Simulation summary

1. Rb3HCl2, (11-20) film, about 9 Å thick ({110} on the underlying cubic axes), with K for the outermost Rb: HSEsol electron affinity χ 0.83 eV
2. Cs3AuGe4 [Pmmn], (100) surface, 17.8 Å film: HSE06 electron affinity χ 1.94 eV
3. monoclinic SrYCuSe3 [#11], (010) facet, thickness t = 8.1 Å: r²SCAN electron affinity χ 2.99 eV
4. tetragonal PbB2Se4 [#97], (100) facet, thickness t = 11.1 Å: r²SCAN electron affinity χ 3.87 eV
5. monoclinic TiS2I2 [#12], 2D sheet, N = 3 layers: HSE12s electron affinity χ 4.71 eV
6. monoclinic ordered GaTe0.5Se0.5 [#12], 2D sheet, 1 layer thick: r2SCAN+D3(BJ) electron affinity χ 3.84 eV
7. trigonal Y2SSeH2 [#164], (11-20) facet, thickness t = 9.4 Å: WC electron affinity χ 2.97 eV
8. MgSi2O5 [Cmcm], (001) surface, 19.2 Å film: HSE06 electron affinity χ 3.15 eV
9. orthorhombic Ag2SnSTe2 [#36], (100) facet, thickness t = 19.9 Å: PBEsol electron affinity χ 4.69 eV
10. RbSrCl3 [Pnma], (100) surface, 7.9 Å film: HISS electron affinity χ 1.78 eV
11. orthorhombic MgLa2O4 [#64], (110) facet, thickness t = 5.0 Å: WC electron affinity χ 0.72 eV
12. Ga2SSeTe [Cc], (010) surface, 6.9 Å film: r²SCAN electron affinity χ 4.27 eV
13. orthorhombic ordered Si0.5Ge0.25Sn0.25 [#40], (100) facet, H-terminated 6.0 Å slab: sX-LDA electron affinity χ 3.51 eV
14. Cs2CaCl2I2 [I4/mmm], (100) surface, 5.4 Å film: r2SCAN+D4 electron affinity χ 1.09 eV
15. wurtzite CdO, (11-20) facet, thickness t = 5.4 Å: PBEsol+D3 electron affinity χ 4.90 eV
16. Hf3SSe2Te3, 2D sheet: HSE12 electron affinity χ 4.55 eV